Crystal  Symmetry  System  experimental value  Theory  Result
rhombohedral KLiTa2O6  R3, No. 146  pressure: 6 GPa  -  GGA-PBEsol  lattice constant a 5.414 Å; lattice constant c 13.70 Å; density 7.217 g/cm³; mean distance to the nearest neighbour 2.017 Å; shortest distance from Ta to its first shell of neighbours 1.925 Å; longest distance from Ta to its first shell of neighbours 2.027 Å
monoclinic Mo7CrN8  Cm, No. 8  under biaxial strain of -0.5% in the (001) plane  -  GGA-PBE  lattice constant a 9.867 Å; lattice constant b 5.687 Å; lattice constant c 5.616 Å; density 8.807 g/cm³; mean distance to the nearest neighbour 2.117 Å; shortest distance from Cr to its first shell of neighbours 2.044 Å
monoclinic Sc2AlGaO6  Cm, No. 8  pressure: 8 GPa  -  GGA-PBEsol  lattice constant a 11.45 Å; lattice constant b 3.006 Å; lattice constant c 6.303 Å; density 4.514 g/cm³; mean distance to the nearest neighbour 1.899 Å; shortest distance from Sc to its first shell of neighbours 1.918 Å
In2GaP3  Imm2  -0.8% uniaxial strain along [010]  -  GGA-PBEsol  lattice constant a 4.043 Å; lattice constant b 12.05 Å; lattice constant c 5.767 Å; density 4.637 g/cm³; mean distance to the nearest neighbour 2.417 Å; shortest distance from In to its first shell of neighbours 2.528 Å
Hf3Fe5B2  P4/mbm  -  -  GGA-PBE  lattice constant a 8.963 Å; lattice constant c 3.032 Å
monoclinic HZO  Pc, No. 7  under biaxial strain of -1.6% in the (001) plane  -  r²SCAN  lattice constant a 4.987 Å; lattice constant b 4.963 Å; lattice constant c 5.311 Å; density 8.432 g/cm³; mean distance to the nearest neighbour 2.047 Å; shortest distance from Zr to its first shell of neighbours 2.021 Å
monoclinic Fe3CoNi2  C2/m, No. 12  -  -  GGA-PBE  lattice constant a 7.842 Å; lattice constant b 3.612 Å; lattice constant c 5.004 Å; density 8.415 g/cm³; mean distance to the nearest neighbour 2.495 Å; β of the conventional cell 106.8 °
rutile cobalt(II) fluoride  -  under biaxial strain of -0.8% in the (001) plane  unstrained CoF2 (P42/mnm): density = 4.46 g/cm³ (298 K); unstrained CoF2 (rutile, P42/mnm): a = 4.7, c = 3.18 Å  GGA-PBEsol  lattice constant a 4.579 Å; lattice constant c 3.213 Å; density 4.779 g/cm³; mean distance to the nearest neighbour 1.968 Å; shortest distance from Co to its first shell of neighbours 1.968 Å; longest distance from Co to its first shell of neighbours 2.048 Å